Calculated properties

Measurements on Cd0.4Zn0.6O (alloy, wurtzite, P63mc) find an optical gap of 2.95 eV (direct, electrodeposited polycrystalline film, optical transmission). At the DD-RSH-CAM level, monoclinic ordered Cd0.4Zn0.6O (Cm) (uniaxial strain ∥ [100]: +2.4%) shows a calculated smallest direct gap of 2.420 eV.
At the PBEsol level, tetragonal CaZrPt2Sn (I-4m2) shows a c33 of 195.7 GPa, a c44 of 24.01 GPa, a νH of 0.386, a longitudinal wave velocity of the polycrystalline aggregate of 3.975 km s⁻¹, a shear sound speed (polycrystalline) of 1.711 km s⁻¹ and a θD^el of 206.5 K.
At the HSE06 level, cubic NiRh3Al8 (Pm-3m) shows a lowest zone-centre optic mode frequency (negative when imaginary) of 126.8 1/cm.
At the PBEsol level, hexagonal YIr3B2 (P6/mmm) (remark: without LO-TO splitting) shows a highest phonon wavenumber at q = 0 (without LO–TO splitting) of 656 1/cm.
According to SevenNet-0 (machine-learned potential), Mg2NiAg (P4/mmm) (remark: without LO-TO splitting) has a highest phonon wavenumber at q = 0 (without LO–TO splitting) of 288 1/cm.
According to HSE06, hexagonal Ti3MoN4 (P-6m2) has a V/N of 9.6 Å³/atom.
According to r2SCAN, tetragonal K2SeI4 (I4/mmm) (shear strain of +3.38% between the [001] and [110] directions) has a static dielectric constant ε0 of 8.2.
At the OFR2 level, tetragonal Si2GeC (P-4m2) shows a V/N of 15.1 Å³/atom.
According to HSE06, orthorhombic CdPt3O6 (Cmmm) has a calculated smallest direct gap of 1.140 eV.
At the r2SCAN level, orthorhombic ordered In0.5Al0.5P0.5As0.5 (Pmm2) (uniaxial strain ∥ [001]: -1.5%) shows a lowest zone-centre optic mode frequency (negative when imaginary) of 50.31 1/cm.
According to PBEsol, monoclinic Li2HgSiS3Te (Cm) (remark: doubtful) has a direction-averaged optical dielectric constant of 6.619 and an orientationally averaged refractive index in the long-wavelength limit of 2.573.
At the OFR2 level, orthorhombic VMoN2 (Pnnm) (remark: doubtful: it includes the strain energy of another functional's geometry) shows a ΔHf of -0.96 eV/atom.
At the r2SCAN+SOC level, monoclinic Zr4Nb3VW4 (P2/m) (remark: doubtful: it includes the strain energy of another functional's geometry) shows an enthalpy of mixing ΔH_mix from the Imma end members ZrNbW and ZrVW of 2.582 meV atom⁻¹.
According to MN12-SX, As4Te3SeCl4 (P1) has a calculated VBM–CBM gap of 1.27 eV.
At the BLYP level, cubic CaZn2La (Fm-3m) shows a V/N of 27.0 Å³/atom.
According to r2SCAN, monoclinic ordered Ge0.25Sn0.75O2 (C2/m) has a V/N of 11.4 Å³/atom.